Simulation summary

PBE0-D3(BJ) gives the gas-phase reaction Ga(OAc)3 → Ga(OAc)2 + OAc a Ga-O bond distance to the departing ligand in the reactant complex of 2.004 Å, a summed Wiberg-Mayer bond order to the departing ligand of 0.80, a QTAIM charge of the leaving ligand in the reactant of -0.67 e and a De (frozen fragment geometries) of 454 kJ mol⁻¹.
PBE0-D3(BJ) gives the gas-phase reaction GaH3(OMe2) → GaH3 + Me2O a Ga-O bond distance to the departing ligand in the reactant complex of 2.146 Å, a summed Wiberg-Mayer bond order to the departing ligand of 0.32, a relaxed force constant of the bond that breaks of 65 N/m, a QTAIM charge of the leaving ligand in the reactant of 0.05 e and a De (frozen fragment geometries) of 80 kJ mol⁻¹.
PBE0-D3(BJ) gives the gas-phase reaction GaH2(OMe) → GaH2 + OMe a Ga-O bond distance to the departing ligand in the reactant complex of 1.775 Å, a summed Wiberg-Mayer bond order to the departing ligand of 0.90, a relaxed force constant of the bond that breaks of 376 N/m, a QTAIM charge of the leaving ligand in the reactant of -0.65 e and a De (frozen fragment geometries) of 399 kJ mol⁻¹.
PBE0-D3(BJ) gives the gas-phase reaction GaEt3(OH2) → GaEt3 + H2O a Ga-O bond distance to the departing ligand in the reactant complex of 2.265 Å, a summed Wiberg-Mayer bond order to the departing ligand of 0.26, a relaxed force constant of the bond that breaks of 37 N/m, a QTAIM charge of the leaving ligand in the reactant of 0.04 e and a De (frozen fragment geometries) of 54 kJ mol⁻¹.
PBE0-D3(BJ) gives the gas-phase reaction GaCl(OiPr)2 → GaCl(OiPr) + OiPr a Ga-O bond distance to the departing ligand in the reactant complex of 1.763 Å, a summed Wiberg-Mayer bond order to the departing ligand of 0.84, a relaxed force constant of the bond that breaks of 381 N/m, a QTAIM charge of the leaving ligand in the reactant of -0.61 e and a De (frozen fragment geometries) of 369 kJ mol⁻¹.